Computed values

Pd8PtAl2 (space group C2/m, No. 12) was studied in r²SCAN, where its formation energy per atom equals -0.48 eV/atom.
Within r²SCAN, K2Dy4Cu4S9 (space group C2/m, No. 12) is found to have a principal EFG component Vzz at the K site of -1.12 ×10²¹ V/m², an EFG asymmetry parameter η at the K site of 0.23, a magnitude of CQ(K) of 1.64 MHz and a highest K NQR frequency of 0.825 MHz.